Computed values

At the PBEsol level, BaPt in P6$_{3}$/mmc shows a modulus of rigidity (Hill average) of 19.83 GPa, a Young's modulus (Voigt–Reuss–Hill average) of 53.36 GPa, an elastic constant C$_{11}$ of 76.40 GPa, an elastic constant C$_{12}$ of 42.00 GPa, an elastic constant C$_{13}$ of 40.62 GPa and an elastic constant C$_{33}$ of 132.9 GPa.
At the WC level, LiRuC2O6 in R-3 shows a net spin moment of 0.10 μB per atom.
According to OFR2, In$_{7}$Pt$_{3}$ in Im$\bar{3}$m (remark: doubtful) has an average DOS within approximately ±0.4 eV of the Fermi level of 0.287 states/eV per atom.
At the PBEsol level, Pt$_{4}$Sc$_{5}$Zn in P4/mmm shows a volume per atom of 17.4 Å³/atom.
According to OFR2, SnPdTe3Se in P3m1 (-0.75% biaxial strain in the (0001) plane) has an average DOS within approximately ±0.2 eV of the Fermi level of 0.417 states/eV per atom.
According to r2SCAN+D3(BJ), Be$_{2}$STe$_{3}$Zn$_{2}$ in R3m ([11$\bar{2}$0], [0001] shear strain component = +2.25%) has a strain energy E$_{s}$ of 1.107 meV atom⁻¹ and a tangential stress of 0.690 GPa.
According to HSE06, MgSc2Zr in P4/mmm has a calculated E$_{gap}$ of 0.00 eV.
According to r2SCAN-L, Cu3Al in P63/mmc has an average DOS within approximately ±0.2 eV of the Fermi level of 0.317 states/eV per atom.
At the HSE06 level, BaLiSScSe$_{2}$ in Cmcm shows a calculated E$_{g}$^dir of 2.436 eV.
According to PBEsol, Li$_{2}$Ni$_{2}$O$_{6}$Te in C2/m (remark: not the ground state) has a largest local spin magnetic moment μ$_{spin}$ of 1.538 Bohr magnetons.
At the PBEsol level, Fe$_{2}$Ga$_{2}$Ir$_{2}$TiZr in P$\bar{4}$m2 shows a ΔE$_{f}$ of -0.61 eV/atom.
According to v2-sregTM, LiS$_{2}$Sm in Fd$\bar{3}$m has a largest local spin magnetic moment μ$_{spin}$ of 5.007 Bohr magnetons.
According to r2SCAN+D3(BJ), Bi$_{2}$Se$_{4}$Sr$_{3}$Te$_{2}$ in R$\bar{3}$m (at the lattice parameters of Sr$_{3}$Bi$_{2}$S$_{4}$Te$_{2}$) has a nearest-neighbor distance averaged over all atoms of 3.026 Å and an average of the 6 shortest interatomic distances from the Se site of 3.049 Å.
According to r2SCAN, Ni$_{3}$PtV$_{6}$ in Amm2 (under an applied pressure of 4 GPa) has a cell parameter a of 3.594 Å, a cell parameter along the b axis of 3.552 Å, a c lattice constant of 19.24 Å, a volumetric mass density of 9.150 g cm⁻³, a nearest-neighbor distance averaged over all atoms of 2.527 Å and a shortest Pt–neighbor distance in the first coordination shell of 2.527 Å.
According to MACE-MPA-0 (machine-learned potential), Co$_{3}$Mn$_{2}$Ni$_{2}$Pt in Pmm2 (remark: without LO-TO splitting) has a maximum zone-center phonon frequency (no LO-TO splitting) of 254 cm-1.
At the MGGAC level, tetragonal CHN in I4mm (under an applied pressure of 1 GPa) shows a calculated E$_{gap}$ of 7.47 eV.
At the MACE-MPA-0 (machine-learned potential) level, Co$_{2}$Si$_{3}$W in P$\bar{4}$m2 shows a ΔE$_{f}$ of -0.25 eV/atom.
According to rVV10, C12O12Ru4S4 in I-43m (at 4.5 GPa) has a calculated E$_{g}$^dir of 2.478 eV.
According to r2SCAN, Ge$_{2}$O$_{8}$SiZr in P$\bar{4}$2m has a volumetric mass density of 5.462 g cm⁻³, a nearest-neighbor distance averaged over all atoms of 1.769 Å, a cell parameter a of 4.624 Å, a c lattice constant of 5.581 Å and an average of the 4 shortest interatomic distances from the Si site of 1.645 Å.
According to GFN1-xTB (tight binding), WSe2 in P-6m2 (+3.6% shear strain between [11-20] and [1-100]) has a calculated E$_{gap}$ of 1.42 eV. Measurements on unstrained WSe2 (2H) find a band gap of 1.2 eV (bulk).
According to LDA, PbSe$_{3}$SnZn in I4mm has a calculated E$_{gap}$ of 0.00 eV.
At the AM05 level, CsRbCdNiF6 in F-43m (spins ferromagnetic) shows a largest local spin magnetic moment μ$_{spin}$ of 1.652 Bohr magnetons.
According to MACE-MPA-0 (machine-learned potential), Co$_{2}$GePSr in Cm has a transverse wave speed c$_{T}$ in a polycrystalline solid of 2.491 km s⁻¹ and a θ$_{D}$ from the mean sound velocity of 319.2 K.
At the HSE06 level, HfZrO4 in Cmmm (+1.5% shear strain between [100] and [001]) shows a calculated E$_{g}$^dir of 5.331 eV, a directional harmonic mean hole mass ⟨1/m$_{h}$*⟩⁻¹ of 1.849 m₀, a strain energy E$_{s}$ of 0.989 meV atom⁻¹ and a tangential stress of 1.676 GPa.
At the r2SCAN+D3(BJ) level, Mo$_{2}$S$_{8}$TaTi in P$\bar{6}$m2 (uniaxially strained by +1.6% along [1$\bar{1}$00], zero transverse strain) shows a nearest-neighbor distance averaged over all atoms of 2.427 Å, a shortest S–neighbor distance in the first coordination shell of 2.416 Å and a maximum distance from S to its first-shell neighbors of 2.462 Å.
At the PET-MAD-S 1.6 (machine-learned potential) level, Pd$_{4}$RuZn$_{5}$ in P4/mmm shows a bulk modulus B$_{0}$ of 143 GPa.
According to r2SCAN, AlGaPSb in Pm has a volume per atom of 24.4 Å³/atom.
At the Hartree-Fock level, Cd$_{5}$S$_{2}$Te$_{4}$Zn in P3m1 shows a calculated E$_{g}$^dir of 6.790 eV.
At the revTPSS level, CoRuAl in I4mm shows a ΔE$_{f}$ of -0.26 eV/atom.
At the r2SCAN level, Fe$_{4}$VW in F$\bar{4}$3m shows a volume per atom of 12.5 Å³/atom.
According to PET-OMat-S (machine-learned potential), MAX-phase GaNTi$_{2}$ (under uniaxial strain of +0.75% in the [0001] direction) has a volume per atom of 13.2 Å³/atom.
At the LDA level, dipotassium peroxide (KO) in Cmce (under uniaxial strain of -0.75% in the [100] direction) shows a CBM effective mass of 0.94 m₀.